Calculations on L12 SnPt$_{3}$ (Pm$\bar{3}$m) (ε$_{biax}$ = +1% in the (111) plane, all other strains zero) with PBEsol yield a lowest optical phonon at the zone centre (negative if imaginary) of 82.61 cm⁻¹. Calculations on YNa$_{2}$SbS$_{4}$ (P2/m) with r2SCAN yield a lowest optical phonon at the zone centre (negative if imaginary) of -34.09 cm⁻¹, a mean electronic relative permittivity of 6.451 and a long-wavelength refractive index (mean over directions) of 2.540. With PET-MAD-S 1.6 (machine-learned potential), we obtain for PtTe$_{2}$ (P$\bar{3}$m1) ([1$\bar{1}$00]–[11$\bar{2}$0] shear strain: +0.75%) a lowest optical phonon at the zone centre (negative if imaginary) of 103.2 cm⁻¹. With PBEsol, we obtain for SrGeTa$_{2}$O$_{8}$ (C2/m) a lowest optical phonon at the zone centre (negative if imaginary) of 61.49 cm⁻¹, a mean electronic relative permittivity of 3.455 and a long-wavelength refractive index (mean over directions) of 1.859. With HSE06, we obtain for Zn4NiAu (P4/mmm) (on the lattice of Pt4NiAu) a lowest optical phonon at the zone centre (negative if imaginary) of 32.16 cm⁻¹. Calculations on AlGa$_{3}$As$_{2}$Sb$_{2}$ (P3m1) with r2SCAN yield a lowest optical phonon at the zone centre (negative if imaginary) of 40.27 cm⁻¹. Calculations on Mo$_{3}$TiC$_{2}$P$_{2}$ (P3m1) with MACE-MPA-0 (machine-learned potential) yield a lowest optical phonon at the zone centre (negative if imaginary) of 97.10 cm⁻¹. With PBEsol, we obtain for GaCuMgSr (R3m) a lowest optical phonon at the zone centre (negative if imaginary) of 82.88 cm⁻¹, a resistivity from phonons at 300 K (in the basal plane) of 18.48 μΩ cm, a resistivity from phonons at 300 K (along c) of 57.48 μΩ cm, an electron-phonon coupling constant λ of 0.474 and an electrons' mean free path at 300 K of 6.397 nm.